Calculated properties

Q: What does HSE06, on the structure from r²SCAN, of the electrons alone, at long wavelengths give for Ag2RuCO2F6 in P-1, No. 2?
A: The refractive index from the HSE06 hybrid functional is 1.526 and the HSE06 birefringence is 0.200.